Calculated properties

hexagonal Y8Pd (#189) by MEAM (force field) -> average volume per atom 30.8 A^3/atom
cubic Ti5Rh3 (#229) by DFT-r2SCAN -> average volume per atom 14.9 A^3/atom